DFT results

Task: estimate the MS1 result for L12 PdCu3.
Answer: near-Fermi-level density of states (DOS, window half-width ≈ 0.4 eV) 0.417 states/eV per atom

Q: What does WC give for a substitutional vanadium impurity at the Ti site in tetragonal Ti2In3 (space group No. 83) (1 in 12)?
A: The near-Fermi-level density of states (DOS, window half-width ≈ 0.4 eV) is 0.713 states/eV per atom, the spin polarization near the Fermi level is 2.16 %, the net μ_spin per cell is 0.690 Bohr magnetons and the largest local spin magnetic moment μ_spin is 1.063 Bohr magnetons.

Q: What does r2SCAN give for the monoclinic Sc5SnTe5 (100) surface (space group No. 12) (6.1 Å film)?
A: The near-Fermi-level density of states (DOS, window half-width ≈ 0.2 eV) is 0.444 states/eV per atom.

Q: What does HISS give for a neutral Te-on-Zn antisite (next to 2 Se and 2 Te) in Zn4SSeTe2 (space group Pmm2) (32-atom cell)?
A: The theoretical largest Eg near the Fermi energy is 0.908 eV, the theoretical energy gap between occupied and unoccupied states is 0.908 eV, the net μ_spin per cell is 2 Bohr magnetons and the largest local spin magnetic moment μ_spin is 0.668 Bohr magnetons.

Q: What does PBEsol+DMFT give for Cu substituting for Co in IrCoGa2 (space group P4/mmm) (1 in 8)?
A: The maximum long-time d-shell magnetic moment in the paramagnetic phase is 0.240 Bohr magnetons and the highest instantaneous on-site magnetic moment of the d electrons is 1.377 Bohr magnetons.

Task: estimate the HSE06 result for a substitutional Ge impurity at the O site (GeO) (site 1 of 4) in monoclinic CaGa4O7 (space group No. 15) (1 in 14).
Answer: theoretical largest Eg near the Fermi energy 2.151 eV and theoretical energy gap between occupied and unoccupied states 2.014 eV

Task: estimate the r2SCAN result for a substitutional Sb impurity at the Be site (SbBe) in zinc-blende beryllium sulfide (space group No. 216) (1 in 16).
Answer: a 4.967 Å, ⟨d⟩ from the doped site to its 4 NNs 2.614 Å and change in cell volume per atom 5.934 %

Task: estimate the r2SCAN result for Zr substituting for Hf (site 1 of 2) in Hf2GeSiO8 (space group C2) (1 in 4).
Answer: a 6.770 Å, length of lattice vector b 10.48 Å, lattice constant c 4.787 Å, ⟨d⟩ from the doped site to its 8 NNs 2.210 Å and change in cell volume per atom 0.587 %

Task: estimate the r2SCAN+D3(BJ) result for a neutral In interstitial in In4Se3S (space group Pm) (32-atom cell, from the pure elements) (remark: doubtful).
Answer: ΔEf 1.88 eV

Task: estimate the HSE12 result for a substitutional Ca impurity at the Mg site (CaMg) in tetragonal BaMg2Sb2 (space group No. 139) (1 in 18).
Answer: theoretical largest Eg near the Fermi energy 1.057 eV and theoretical energy gap between occupied and unoccupied states 1.057 eV

Q: What does PBEsol give for Rh2ZnIn5 (space group P42/m) (remark: without LO-TO splitting)?
A: The highest optical phonon frequency at Γ is 249 1/cm.

Q: What does rVV10 give for a substitutional Br impurity at the S site (BrS) (site 1 of 3) in trigonal HfPt2S3Se3 (space group No. 156) (1 in 12)?
A: The theoretical energy gap between occupied and unoccupied states is 0.000 eV.